| Formula | System | Theory | Remark | Result |
|---|---|---|---|---|
| bare monoclinic HfO2(001) | surface Hf atom (bonded to 6 O; 0.8 Å below the adsorbate-free surface's top heavy atom) beside reacted HF (split into F (on Hf) and H (on O)), coverage 0.95 per nm² | PBEsol ΔSCF on r2SCAN+rVV10 geometries | its lab check passed, but had no case like this; the surface is metastable, as it has a lower form; other products may be lower; less sure for a transition metal in a compound | hafnium 4f7/2 core-electron binding energy shift (ΔCEBE) from the same level in the substrate 0.11 eV |
| α-quartz SiO2(10-10) with 7.6 vicinal silanols per nm² | Hf atom (in Cl3Hf; bonded to 3 Cl, and to 3 O of the surface) of the adsorbed product of the step O-H* + HfCl4 → O-HfCl3* + HCl, 0.76 nm⁻² coverage | PBEsol ΔSCF on r2SCAN+rVV10 geometries | not checked against measurements; the product may have lower forms; less sure for a transition metal in a compound | Hf 4f7/2 BE shift from Hf with 4 bonded Cl neighbors in HfCl₄ vapor -1.11 eV |
| AlN(101̄0) fully covered with Al-NH₂ and N-H groups (one NH₂ per top Al, one H per top N) | Hf atom (bonded to 4 Cl, and to 2 N of the surface) of intact adsorbed HfCl4, 1.08 nm⁻² coverage | r2SCAN ΔSCF on r2SCAN+rVV10 geometries | not checked against measurements; less sure for a transition metal in a compound | Hf 4f7/2 BE shift from Hf with 4 bonded Cl neighbors in HfCl₄ vapor -3.23 eV; initial-state Hf 4f7/2 chemical shift referenced to Hf bonded to 4 Cl atoms in the free HfCl₄ molecule -2.11 eV; screening contribution to the Hf 4f7/2 binding energy shift with respect to Hf bound to 4 Cl atoms in gaseous HfCl₄ -1.12 eV |
| gaseous bis(cyclopentadienyl)dimethylhafnium (HfCp2Me2) | Hf atom (bonded to 12 C), one molecule in free space | r2SCAN ΔSCF on r2SCAN+rVV10 geometries | its lab check passed, but lacked some of these elements; less sure for a transition metal in a compound | Hf 4f7/2 BE shift from Hf with 4 bonded Cl neighbors in HfCl₄ vapor -3.31 eV; initial-state Hf 4f7/2 chemical shift referenced to Hf bonded to 4 Cl atoms in the free HfCl₄ molecule -2.80 eV; screening contribution to the Hf 4f7/2 binding energy shift with respect to Hf bound to 4 Cl atoms in gaseous HfCl₄ -0.51 eV |